Compound & Case & Method & Remark & Zn 2p core-level binding energy shift relative to the Zn average in the defect-free film [eV] \\
\hline
amorphous In-Ga-Zn-O (In:Ga:Zn = 2:1:3) & Zn atom (neighbours O at 1.90, 1.92 and 1.97 Å; H at 1.76 Å; nearest metal Zn at 2.87 Å; 1.76 Å from the defect) at an O vacancy holding one H (charge +1; as H on metal; the missing O was bonded to 2 In and 2 Zn; nearest metals Zn at 1.8 Å, In at 2.0 Å, In at 2.5 Å, Zn at 2.7 Å and In at 3.5 Å) & LAK ΔSCF on r2SCAN geometries & not checked against measurements; a learned potential made the glass; without the cell's charged background, about 0.2 eV higher per unit of positive charge & 0.25 \\